Q: What does r2SCAN meta-GGA give for AlIn2P3 (Imm2, No. 44)?
A: The electron effective mass is 0.13 m_0.